According to r2SCAN, ordered In$_{0.5}$Ga$_{0.5}$N (space group Pmc2$_1$) has an abs(C$_Q$) for Ga of 7.90 MHz and a highest nuclear quadrupole resonance frequency of gallium of 4.38 MHz.
According to r2SCAN+rVV10, AgGaSnS$_4$ (space group I$\bar{4}$) has a 16 component of the elastic stiffness tensor in Voigt notation of -0.2 GPa.
According to r2SCAN, SrPd$_2$Al$_{10}$ (space group Cmcm) has a bare Drude plasma energy of 3.75 eV, a smallest principal Drude plasma energy ħω_p of 2.99 eV, a lowest plasmon frequency of 15.38 eV, a −Re(ε)/Im(ε) at a wavelength of 633 nm of 0.48, a solar absorptance of an opaque sample of 29 % and a visible light transmittance of a 10 nm film of 14 %.
According to r2SCAN, Ti$_3$VRh$_2$ (space group P4/mmm) has a nearest-neighbour bond length d(Ti–Rh) of 2.65 angstrom and a nearest-neighbour bond length d(Ti–V) of 2.68 angstrom.
According to r2SCAN, Sr$_2$CaLaPt (space group P4/mmm) has a R(450 nm) of 38 %, a R(550 nm) of 62 %, a R(633 nm) of 67 % and a R(650 nm) of 68 %.
According to r2SCAN, ordered K$_{0.5}$Li$_{0.5}$F (space group P4/nmm) has a V/N of 13.1 Å^3/atom.
According to r2SCAN, ScIrSb (space group Pnma) has an intraband plasma frequency of 3.49 eV, a root-mean-square Fermi velocity of 4.71 ×10⁵ m/s, a ρ$_0$ × λ of 20.2 ×10⁻¹⁶ Ω m², a minimum plasma frequency of 2.61 eV, a maximum plasma frequency of 4.67 eV and a resistivity–mean free path product along the best axis of 11.2 ×10⁻¹⁶ Ω m².
According to r2SCAN, LiHfAu (space group P4/nmm) has a total DOS at the Fermi energy calculated with SOC of 0.57 per eV per atom.
At the r2SCAN level, TmAu$_3$ (space group Pmmn) shows a ΔE$_f$ of -0.79 eV per atom.
At the r2SCAN+rVV10 level, Ba(SCN)Cl·H2O (space group Pnma) shows an intralayer electron effective mass of 1.8 m₀, a density of states effective mass for electrons of 3.9 m₀, a conduction-band effective DOS at 300 K of 1.9e+20 cm^-3, a ΔE to next CB of 0.00 eV, a hole eff. mass of 10 m₀ and a hole mass m$_h$ along the layers of 7.7 m₀.
At the r2SCAN level, CaMg2Ni2 (space group I4/mmm) shows a PDOS(E$_F$) of calcium 3d orbitals per eV per atom of Ca of 0.20 and a PDOS(E$_F$) of nickel 3d orbitals per eV per atom of Ni of 0.49.
At the r2SCAN+rVV10 shifted to the HSE06 gap level, ordered MgSn$_{0.5}$Si$_{0.5}$As$_2$ (space group I$\bar{4}$) shows a calculated offset of the absorption onset above the band gap of 0.10 eV, a direct absorption onset at α = 10 μm⁻¹ of 2.56 eV, an α$_{dir}$(589 nm) of 2.4 per μm and a theoretical maximum power conversion efficiency of a 0.5 μm thick solar cell from direct absorption of 22.0 %.
According to r2SCAN+rVV10, TlHgScBr$_6$ (space group P312) has a per-atom electron population of the occupied Br(4p) states of 5.4 and a centre of gravity of the occupied Br 4p states with respect to the top of the valence band of -1.94 eV.
At the HSE06 level, α-CoV$_2$O$_6$ (space group C2/m) shows a calculated minimum direct band gap of 3.25 eV.
At the r2SCAN+U level, K$_4$GdNp$_3$O$_{12}$ (space group C2/m) shows a calculated E$_g$^SOC of 1.23 eV.
At the r2SCAN level, La$_4$Ni$_2$InB$_6$ (space group R$\bar{3}$m) shows a per-atom electron population of the occupied La(5d) states of 2.2, a La 5d-band center vs. E$_F$ (occupied states) of -2.65 eV, a per-atom electron population of the occupied La(4f) states of 0.2, a La 4f-band center vs. E$_F$ (occupied states) of -1.75 eV, a per-atom electron population of the occupied Ni(3d) states of 8.7 and a Ni 3d-band center vs. E$_F$ (occupied states) of -2.71 eV.